{"compound": "PdZn2F8", "space_group": "C2/m", "method": "hybrid DFT (HSE06)", "calculated bandgap energy [eV]": 3.7}
{"compound": "LaZnInS3", "space_group": "Pnma", "method": "DFT (r2SCAN)", "calculated bandgap energy [eV]": 1.4}
{"compound": "RuBa2O2Se2", "space_group": "C2/m", "method": "hybrid DFT (HSE06)", "calculated bandgap energy [eV]": 1.7}
{"compound": "NaLiThS3", "space_group": "P21/m", "method": "hybrid DFT (HSE06)", "calculated bandgap energy [eV]": 3.3}